Simulation summary

According to r²SCAN+rVV10, SiMe3(NMe2) adsorbed on Si(111), with one Cl on each top Si atom (molecular adsorption, coverage 0.87 nm⁻²) has a net charge of the adsorbed species by Bader partitioning of 0.04 e and a vacuum energy level shift on adsorption of -0.18 eV.
According to r²SCAN ΔSCF, the Cl_O–Va_Zr complex in monoclinic zirconium dioxide in #14 (charge -3, on the O site with 3 Zr at 2.05 to 2.16 Å, atom: O with 2 Zr at 1.92 to 2.00 Å, 2.2 Å from the defect) (remark: such values missed their lab check) has an O 1s core-level shift relative to the same site in the perfect crystal of -1.31 eV, an O 1s binding energy minus its site-averaged value in the defect-free lattice of -1.53 eV, an initial-state O 1s binding-energy shift with respect to the corresponding site in the pristine crystal of -1.19 eV and a core-hole screening component of the oxygen 1s XPS chemical shift vs. the same crystallographic site in the defect-free crystal of -0.12 eV.
According to GGA-PBEsol, randomly placed interstitial N atoms in MoSi2 in I4/mmm (3.2 per 100 lattice sites) has a closest N···N contact of 2.59 Å, a shortest N–Mo distance of 1.99 Å, a shortest N–Si distance of 1.76 Å, a closest Mo···Mo contact of 3.01 Å, a shortest Mo–Si distance of 2.40 Å and a closest Si···Si contact of 2.46 Å.
At the r²SCAN+rVV10 level, the reaction aniline → NHPh* + H* (by N-H scission) on bare Cu(100) surface (supercell area of 1.01 nm²) (remark: not checked against measurements) shows a reaction energy with the products still adsorbed, referenced to the separated reactants of -1.32 eV.
According to transition-state theory on r²SCAN-D4//PBE0-D3(BJ), the gas-phase reaction Pb(OEt)2 → PbH(OEt) + MeCHO (remark: not checked against measurements; the saddle lies below the separated products) has a log10 of the high-pressure-limit rate constant in s⁻¹ at 200 °C of 1.8, a log10 of the high-pressure-limit rate constant in s⁻¹ at 300 °C of 3.8 and a log10 of the high-pressure-limit rate constant in s⁻¹ at 400 °C of 5.3.
At the r²SCAN level, wurtzite AlN with Sc on 41.7% of the cation sites ((0001) film at -2% biaxial strain, one quasi-random Al28Sc20N48 cell) (remark: not checked against measurements) shows a longitudinal wave velocity along the c axis at constant electric displacement of 8.80 km/s.
At the HSE06 on r²SCAN geometries level, an In atom (bonded to 5 O; 2.96 Å from the defect) at an O vacancy holding two H (charge 0; as two H on metals; the missing O was bonded to 2 In, 1 Ga and 1 Zn; nearest metals Ga at 2.0 Å, In at 2.4 Å, Zn at 2.4 Å, In at 2.5 Å and In at 3.2 Å) in amorphous oxide with a metal composition of In:Ga:Zn = 4:1:1 (remark: such values missed their lab check, which had only other elements; a learned potential made the glass) shows a ¹¹⁵In nuclear quadrupole coupling constant (C_Q) of 68 MHz.
At the transition-state theory on HSE06-D3(BJ)//r²SCAN+rVV10 level, thiophene adsorbed on non-crystalline SiO₂ with 4.1 surface OH groups per square nanometer (supercell area of 1.45 nm²) (remark: not checked against measurements; one patch of a glass that a learned potential made; the reference surface relaxed to a lower form; the slab has a lower form) shows a molecular desorption activation energy from the local Arrhenius slope at 250 °C of 0.69 eV, a lg(k_des/s⁻¹), molecular desorption, T = 150 °C of 7.6, a lg(k_des/s⁻¹), molecular desorption, T = 250 °C of 9.2, a lg(k_des/s⁻¹), molecular desorption, T = 350 °C of 10.2 and a lg(k_des/s⁻¹), molecular desorption, T = 450 °C of 11.0.
At the HSE06 on r²SCAN geometries level, an In atom (neighbours O at 2.10, 2.14, 2.16, 2.21, 2.32 and 2.33 Å; nearest metal In at 3.09 Å; 4.49 Å from the defect) at an O vacancy holding two H (charge +1; as two H on metals; the missing O was bonded to 2 In and 2 Zn; nearest metals In at 2.0 Å, In at 2.2 Å, Zn at 2.2 Å, Zn at 2.3 Å and Ga at 3.4 Å) in low-density a-InGaZnO₄ (ρ = 5.24 g/cm³) (remark: a learned potential made the glass; this method's Ga and In couplings were 30 to 70% too small in two measured radicals; the isotropic part lacks core polarization; this form is never the stable one in HSE06) shows an isotropic hyperfine interaction with the indium-115 nucleus of -53.7 MHz, a principal hyperfine parameter A_ii of ¹¹⁵In (smallest in magnitude) of -46.1 MHz, a ¹¹⁵In HFCC (intermediate-magnitude principal component) of -56.9 MHz and a ¹¹⁵In hyperfine interaction along the principal axis of strongest coupling of -58.1 MHz.
According to harmonic transition-state theory on rev-vdW-DF2, the bond scission of adsorbed SiHOH that gives SiOH* and H* on molybdenum (110) (remark: this method missed its lab check on barriers) has a 200 °C forward rate constant, log10(k/s⁻¹) of 12.9, a 300 °C forward rate constant, log10(k/s⁻¹) of 12.9, a 400 °C forward rate constant, log10(k/s⁻¹) of 12.9 and a log10 of the reverse rate constant in s⁻¹ at 300 °C, per site at unit coverages of 9.4.
At the harmonic transition-state theory on rev-vdW-DF2 level, the reaction NH* + O* → OH* + N* on Al-terminated Al3Ta(110) (remark: this method missed its lab check on barriers) shows a log₁₀(k_1/s⁻¹), forward step, per site with θ = 1 for each adsorbed reactant, T = 200 °C of 2.0, a log₁₀(k_1/s⁻¹), forward step, per site with θ = 1 for each adsorbed reactant, T = 300 °C of 3.9, a log₁₀(k_1/s⁻¹), forward step, per site with θ = 1 for each adsorbed reactant, T = 400 °C of 5.3 and a log10 of the reverse rate constant in s⁻¹ at 300 °C, per site at unit coverages of 12.3.
At the PBEsol on rescaled r²SCAN geometries level, a free-standing 0.79 nm thick (101) film of Al3Ti in I4/mmm (D022 structure, 9 atomic layers, both faces Al-terminated and cut 0.87 Å above the next Al layer, 300 K, current along [010]) (remark: not checked against measurements) shows a ballistic conductance divided by width (G_b/W) of 4.15 G₀/nm, a G_ballistic/A of 0.410 ×10¹⁵ S/m², a specific ballistic conductance (G/A) divided by its bulk value of 0.746 and a conductivity relative to bulk at the same constant relaxation time of 0.557.
At the PBEsol on r²SCAN geometries level, arsenic on the aluminum sublattice at the γ_us configuration for (111) slip by 1/6[11-2] in aluminum in #225 (remark: not checked against measurements) shows a segregation energy at the site closest to the fault plane (negative = bound) of -0.137 eV.
According to r²SCAN, polar orthorhombic (Pca21) Hf₀.₅Zr₀.₅O₂ with Mg on 3.12% of the cation sites and compensating vacancies on 1.56% of the O sites (ε_biax = -1%, (111) film, one Zr₁₆Hf₁₅MgO₆₃ SQS, monodomain, axes: 1 long, 3 along P (P = 0 in fluorite)) (remark: not checked against measurements) has an elastic stiffness C44 of 86 GPa, an elastic stiffness C55 of 84 GPa and an elastic stiffness C66 of 122 GPa.
According to DD-PBE0 on HSE06 geometries, Co on Zn's site in wurtzite ZnO in P63mc (charge +1, spin 2, about Cs symmetry, nucleus: O with 1 Co at 1.89 Å and 3 Zn at 2.02 to 2.03 Å, 1.89 Å from the atom with the most spin, mean of 3 alike) (remark: the sign means little, as η is near 1) has a quadrupolar coupling constant χ of oxygen-17 of 1.21 MHz.
At the RPBE level, the Σ5 (310)[001] symmetric tilt grain boundary in CsCl-type NiAl (remark: not checked against measurements) shows an interfacial energy of the grain boundary of 1.009 J/m^2.
At the PBE0-D3(BJ)//ωB97X-D3(BJ) level, the gas-phase dissociative electron attachment e⁻ + Mo(NMe2) → Mo⁻ + NMe2 (remark: not checked against measurements) shows a minimum energy thermochemically required for the reaction at 0 K of 1.76 eV.
According to RPBE on r²SCAN geometries, interstitial Ti in W2N in I41/amd (remark: not checked against measurements; the host's order may not be its lowest; a lower, disordered structure isn't counted; it pushes an atom of W off its site) has a Ti defect formation energy (reference: elemental bulk Ti) of 4.86 eV.
At the binary-encounter-Bethe (BEB) theory on Hartree-Fock orbitals with an ωB97M-V threshold level, gaseous P(NH2)3 (name: triaminophosphine) (remark: not checked against measurements) shows an electron-impact total ionization cross section (TICS) at 10 eV of 0.338 Å², an electron-impact total ionization cross section (TICS) at 12 eV of 0.888 Å², an electron-impact total ionization cross section (TICS) at 15 eV of 2.04 Å², an electron-impact total ionization cross section (TICS) at 20 eV of 4.15 Å², an electron-impact total ionization cross section (TICS) at 30 eV of 7.47 Å² and an electron-impact total ionization cross section (TICS) at 50 eV of 10.3 Å².
According to rev-vdW-DF2, the reaction CHOH* → HCO* + H* on Ru(0001) (remark: not checked against measurements) has an energy change of the surface reaction, each species adsorbed on its own of -0.62 eV.
According to HSE, a N3≡Ga• dangling bond near the Si₃N₄/GaN polar-face interfaces (0.6 Å into the GaN from interface 1, the Ga face, (0001), of GaN against Si3N4, total charge 0, reaction: Ga-H + HF → Ga-F + H2) (remark: one path at one site in one model; the start is hardly a minimum; not checked against measurements) has an energy of the reaction's starting structure, taking the isolated uncharged passivated site plus HF in vacuum as zero of 1.82 eV.
According to scalar-relativistic r²SCAN, the Al + Tc system (two neutral atoms in free space) (lowest electronic state found, interaction energy divided by the bare nuclear Coulomb repulsion) (remark: not checked against measurements) has a screening function at an interatomic distance of 0.2 Å of 0.255, a screening function at an interatomic distance of 0.25 Å of 0.195, a screening function at an interatomic distance of 0.3 Å of 0.153, a screening function at an interatomic distance of 0.35 Å of 0.123, a screening function at an interatomic distance of 0.4 Å of 0.102 and a screening function at an interatomic distance of 0.45 Å of 0.0829.
At the r²SCAN ΔSCF on HSE06 geometries level, a Hf atom (bonded to 6 O at 1.95 to 2.27 Å; 2.3 Å from the defect's centre; 1.4 Å into the monoclinic HfO2 from the interface) at an O vacancy (charge +2; 1.5 Å into the monoclinic HfO2 from the interface) in a stack of monoclinic HfO₂(001) film on an amorphous SiO₂ substrate (remark: atoms' shifts narrowly missed their lab check; one small model of the interface; the frozen core made Hf's shifts 21% too large in test molecules) shows a Hf 4f core-level shift relative to the mean binding energy inside the defect-free monoclinic HfO₂ of 1.59 eV.
At the ωB97M-V//ωB97X-D3(BJ) level, the gas-phase dissociative ionization e⁻ + ZrCl3(NC4H8) → ZrCl2(NC4H8) + Cl⁺ + 2 e⁻ (ligand: pyrrolidino) (remark: not checked against measurements) shows a minimum energy thermochemically required for the reaction at 0 K of 18.00 eV.
According to a collision-limit estimate on ωB97M(2)//PBE0-D3(BJ), the gas-phase reaction S(OH)2 → S(OH) + OH (remark: not checked against measurements) has an upper limit of log10 k∞ (k∞ in s⁻¹) at 200 °C of -16.3, an upper limit of log10 k∞ (k∞ in s⁻¹) at 300 °C of -10.3 and an upper limit of log10 k∞ (k∞ in s⁻¹) at 400 °C of -6.1.
At the r²SCAN level, an In atom (bonded to 5 O; 3.91 Å from the defect) at an O vacancy (charge 0; the missing O was bonded to 1 In, 1 Ga and 1 Zn; nearest metals Ga at 1.4 Å, Zn at 1.5 Å, In at 2.8 Å, Ga at 3.3 Å and Zn at 3.5 Å) in amorphous oxide with a metal composition of In:Ga:Zn = 1:1:4 (remark: such values missed their lab check, which had only other elements; a learned potential made the glass; the sign means little, as η is near 1) shows a ¹¹⁵In nuclear quadrupole coupling constant (C_Q) of 141 MHz and a quadrupole asymmetry parameter η of 0.95.
According to r²SCAN-D4//PBE0-D3(BJ), the gas-phase reaction VO(OH)3 → VO(OH)2 + OH (remark: not checked against measurements) has a bond dissociation enthalpy at 298 K of 420.3 kJ mol⁻¹.
At the r²SCAN level, one impact of a neutral 6.8 eV Xe atom on bare Pt(111) (incident at 30° from the normal, on a line that passes 0.85 Å from Pt at the top and 1.93 Å from Pt at the top, slab at 0 K, at the moment of the greatest force on the projectile) (remark: not checked against measurements; one trajectory, not a mean) shows a potential energy V (zero for the slab at rest with the projectile far away) of 3.88 eV.
According to B2GP-PLYP-D3(BJ)//ωB97X-D3(BJ), gaseous InMe2(AsH3) (name: (arsine)dimethylindium) (remark: not checked against measurements) has a first vertical ionization energy of 6.15 eV, an IP_ad of 5.24 eV, a vertical first electron affinity of 0.63 eV, an adiabatic electron affinity of 1.18 eV and an anion VDE of 1.60 eV.
At the LDA + Landauer transport level, the junction of face-centered cubic copper (111) with RuAl(110) in the CsCl structure (listed bottom to top, common cell with 12:5 surface unit cells, peak strain 1.9%, successive crystals' close-packed directions rotated 5°) (remark: the same calculation in r2SCAN missed its lab check on sharp joins of pure metals; an idealized interface; its magnetic state is unsure) shows a specific resistance of 0.974 fΩ m², an electron reflection coefficient R (mean), bottom Cu side incidence of 50.1 %, an average electron reflection probability on incidence from the upper RuAl of 58.5 % and an areal Landauer conductance of 0.5573 ×10¹⁵ S/m².
According to HSE, Si on C's site next to a vacancy of C in 4H-SiC in P63mc (4H polytype, charge -1, spin 1/2, on the quasi-cubic site of C and the quasi-cubic site of C, about C1 symmetry, nucleus: C with 4 Si at 1.87 to 1.96 Å, 4.64 Å from the atom with the most spin, mean of 2 alike) has an isotropic HFCC for ¹³C of 55.2 MHz, an axial component b of the carbon-13 hyperfine tensor (A∥ = a + 2b) of 4.66 MHz, a Voronoi spin population of the atom of 0.062 electrons, a PAW-sphere s spin population of the atom of 0.008 electrons and a site-projected net spin of p character (PAW sphere) of 0.025 electrons.
At the r²SCAN on HSE06 geometries level, the N_O–Va_O complex in rutile germania (q = +2, S = 1/2, approximately C_2v symmetry) shows a sum of Ge atomic spin populations of -0.03 electrons, a sum of N atomic spin populations of 0.87 electrons and a sum of O atomic spin populations of 0.16 electrons.